DFT results

Calculations on AgSb₄Te₄F₃₀ (space group I4̄) with r2SCAN+rVV10 yield an average volume per atom of 17.6 A^3/atom.

Calculations on Fe₆GeTe₃ (space group P6₃/m) with r²SCAN yield a ΔH_f of 0.02 eV atom⁻¹.

With HSE06, we obtain for ferroelastic tripotassium sodium diselenate a calculated smallest direct band-gap energy E_g,dir of 5.96 eV and a calculated SOC-corrected band gap of 5.95 eV.

Calculations on BaCu (space group P6₃/mmc) with r²SCAN yield a bulk elastic modulus of 18 GPa.

With r²SCAN, we obtain for the IrGa(101̄) surface (space group C2/m) a workfunction of 4.79 eV.

Calculations on GdYBiSc₃O₆(O₂)₃ (space group P1) with r²SCAN yield a D_calc of 5.94 g/cc, an energy above the lowest-energy combination of other phases of 143 meV/atom and a crystal binding energy relative to isolated atoms of 5.86 eV atom⁻¹.

With r2SCAN+rVV10, we obtain for Zr5TlB8Bi (space group P3m1) a weighted surface energy γ̄ (Wulff shape) of 0.72 J/m^2, a surface area fraction of the dominant form on the equilibrium crystal shape of 81 %, an equilibrium morphology flatness of 7.78, an elongation of the equilibrium morphology of 1, an equilibrium morphology sphericity of 0.50 and a formation energy at a particle size of 5 nm of -0.725 eV atom⁻¹.

Calculations on NiV₂F₁₂ (space group R3̄) with optB86b-vdW yield a layer exfoliation energy of 16.4 meV/Å².

Calculations on the La₃Pd₄Zn₇(001) surface (space group C2/m) with r²SCAN (remark: on (001), C next to La, H to La and Pd) yield a dissociation barrier of adsorbed CH₄ (r2SCAN) of 1.33 eV, a r²SCAN barrier height E_b for dissociative chemisorption of gaseous CH₄ of 1.14 eV and a r2SCAN transition-state energy for CH₄ dissociation of 1.14 eV.

With r²SCAN, we obtain for the B2 ScRh(111) surface a workfunction of 3.64 eV.

Calculations on a neutral missing platinum atom (v_Pt) in Pt₂Ga₃ (space group P3̄m1) (Pt-rich regime) with r²SCAN yield a formation energy of 0.36 eV.

Calculations on Co2O3 (space group I-4m2) with r2SCAN+U+rVV10 yield a D_calc of 4.78 g/cc and an energy above the lowest-energy combination of other phases of 318 meV/atom. In the lab, Co2O3 (hexagonal) shows a density of 5.18 g/cm³.

Calculations on iridium (Ir) (space group C2/m) with r²SCAN yield a rigidity modulus of 153 GPa and a modulus of elasticity of 388 GPa. When Ir (fcc, Fm-3m) is measured, the shear modulus is 210 GPa (298 K, annealed) and the Young's modulus is 528 GPa (293 K).

With HSE06+D3, we obtain for AlSbO₃ (space group R3̄) a calculated smallest direct band-gap energy E_g,dir of 4.67 eV, a calculated SOC-corrected band gap of 3.67 eV, a D_calc of 4.91 g/cc and an energy above the lowest-energy combination of other phases of 8 meV/atom.

Calculations on the C40 niobium disilicide(112̄0) surface (space group P6₂22) with r²SCAN yield a surface energy per unit area of 2.18 J/m^2.

With r2SCAN+rVV10, we obtain for InGa₂S₄ (space group P1) a net magnetization of 0.00 μB/atom.

Calculations on the Hf₂FeIr₅B₂(111) surface (space group P4/mbm) with r²SCAN yield a surface energy per unit area of 2.61 J/m^2.

Calculations on chalcopyrite MgSiSb₂ with r2SCAN+rVV10 yield a D_calc of 4.11 g/cc, an energy above the lowest-energy combination of other phases of 111 meV/atom and a crystal binding energy relative to isolated atoms of 3.15 eV atom⁻¹.

Calculations on Ba₂IrO₄ (space group C2) with r²SCAN yield a D_calc of 7.81 g/cc and a crystal binding energy relative to isolated atoms of 5.33 eV atom⁻¹.

Calculations on the Mg₂Ti₂N(0001) surface (space group P3̄m1) with r²SCAN yield a surface energy per unit area of 0.85 J/m^2.

With r²SCAN, we obtain for Na2Mo2O7 (space group Cmce) a net magnetization of 0.00 μB/atom.

Calculations on AlGeTe (space group P3̄m1) with r2SCAN+rVV10 yield a bulk elastic modulus of 33 GPa.

With r2SCAN+rVV10, we obtain for AlGeAsO6 (space group Pc) a bulk elastic modulus of 252 GPa.

Calculations on TiNb5Ge6Sb5Te (space group P4mm) with r²SCAN yield a ΔH_f of -0.40 eV atom⁻¹.